Simulation summary

Formula; Symmetry; Theory; Remark; Result
monoclinic La2GaSn2; C2/m; r²SCAN; -; "L* (CIELAB colour) 76; a* value 1; b* (CIELAB color) 0.00; chroma C* 2"
monoclinic ordered Sc0.25Ga0.75N; Cm; r²SCAN; -; "elastic constant C11 289 GPa; elastic constant C12 110 GPa; elastic constant C13 127 GPa; elastic constant C22 313 GPa; elastic constant C23 117 GPa; elastic constant C33 291 GPa"
triclinic C13H11NO3S; P-1; r²SCAN; -; r²SCAN energy gap without spin-orbit interaction 2.03 eV
trirutile-type Bi2MgO6; -; r²SCAN; -; "elastic constant C11 176 GPa; elastic constant C12 119 GPa; elastic constant C13 104 GPa; elastic constant C33 298 GPa; elastic constant C44 69.7 GPa; elastic constant C66 154 GPa"
α-Mg2V2O7; -; r²SCAN; -; "V 3d electron count per atom (filled states) 2.9; centroid of the occupied V 3d PDOS (E_VBM = 0) -3.12 eV; O 2p electron count per atom (filled states) 4.9; centroid of the occupied O 2p PDOS (E_VBM = 0) -2.14 eV"
monoclinic Mg2Ni(SeO3)2Cl2; C2/m; r2SCAN+U; -; volume per atom 14.8 A^3/atom
tetragonal MgAl4; I4/m; r²SCAN; metallic, and in good metals electrons carry most of the heat; "Wiedemann–Franz electronic thermal conductivity at room temperature 190 W/(m·K); Pugh's ductility index (B/G) 2.18; longitudinal wave velocity 6.95 km/s; speed of sound (transverse waves) 3.71 km/s; average elastic wave velocity vm 4.14 km/s; T_Debye 479 K; minimum lattice thermal conductivity 1.2 W/(m·K)"
Ti3Pd4; R-3; r²SCAN; -; mean imaginary part of the interband dielectric function from 800 to 2500 nm 43